Crystal  Space group  Method  Magnetic moment [μB/atom]
Sr2ZnGe2O7  P-421m  HSE06 hybrid DFT  0.00
Zr2Ru5Si3  Cmc21  r2SCAN meta-GGA  0.00
Cu2Ga2Se3S  C2  r2SCAN meta-GGA  0.00
tetragonal CuCd2AlSe4  I-42m  r²SCAN+rVV10  0.00